DFT results

Formula; Symmetry; System; Method; Remark; Result
CsAuSe2; P4/mbm, no. 127; -; DFT-HSE06; -; "computed minimum direct energy gap 2.15 eV; ρ 6.05 g/cm3; energy above the convex hull of competing phases 4 meV per atom"
Ba4BeHgAs4; C2/m, no. 12; -; r2SCAN+rVV10; -; "ρ 5.10 g/cm3; energy above the convex hull of competing phases 62 meV per atom; E_coh per atom 3.62 eV atom⁻¹"
CoTiAs2O6; P-31c, no. 163; -; r2SCAN+U; -; mean atomic volume 14.3 Å3/atom
KNi4Se2; Cmmm, no. 65; -; r2SCAN+rVV10; the magnetic order is undecided; magnetization M 0.39 μ_B/atom
FrAu3S2; C2, no. 5; -; HSEsol; -; magnetization M 0.00 μ_B/atom
MnAlC2; P6_3/mmc, no. 194; spin-paired calculation; DFT-r2SCAN; -; "modulus of rigidity (G) 183 GPa; E-modulus 453 GPa"
Li2Co3; P4/nmm, no. 129; -; DFT-PBEsol; -; mean atomic volume 12.4 Å3/atom
CsMg2Au2; I4/mmm; -; DFT-PBE; -; computed Eg 0.00 eV
Ti3Ir3Bi2Sb; P3m1, no. 156; -; r2SCAN+D4; -; mean atomic volume 19.9 Å3/atom
Sr2AsI; R-3m; -; DD-RSH-CAM with spin-orbit coupling; -; computed Eg 2.57 eV
Zr2Co3Si; P6_3/mmc, no. 194; -; DFT-r2SCAN; -; B0 195 GPa
Pb3Ta4O13; R3m, no. 160; -; DFT-HSE06; -; computed Eg 4.06 eV